{"formula": "MnAl2O4", "sg": "Imma", "xc": "r2SCAN+U+rVV10", "formation energy per atom [eV atom⁻¹]": -2.90, "experiment": "MnAl2O4 (cubic, Fd-3m): formation enthalpy -2100.4 kJ/mol (298 K)"}
{"formula": "tetragonal MnRb₂ICl₃", "sg": "I4mm", "xc": "r2SCAN+U+rVV10", "formation energy per atom [eV atom⁻¹]": -1.86}
{"formula": "hexagonal BeFe", "sg": "P6₃/mmc", "xc": "DFT-PBE", "formation energy per atom [eV atom⁻¹]": -0.12}
{"formula": "orthorhombic ordered Mg₀.₂₅Cd₀.₇₅S", "sg": "Pmn2₁", "xc": "DFT-r2SCAN", "formation energy per atom [eV atom⁻¹]": -1.02}